Computed values

Formula & Symmetry & Case & Method & D(E) averaged from about 0.4 eV below to about 0.4 eV above E$_F$ [states/eV per atom] \\
\hline
IrPtRhY$_3$Zn$_3$ & P3, trigonal & silver at the rhodium position (Ag$_\text{Rh}$), 1 in 6 & r2SCAN+rVV10 & 0.532 \\